Calculated properties

parallel bilayer of BN midway between Ab Bc and Ab Ca stacking, at -2% biaxial strain, sites lettered from the bottom, anions in capitals by rev-vdW-DF2 (remark: not checked against measurements; sensitive to the choice of valence shells) => energy relative to Ab Bc stacking 3.83 meV per unit cell, spacing of the atomic planes bounding the van der Waals gap 3.316 Å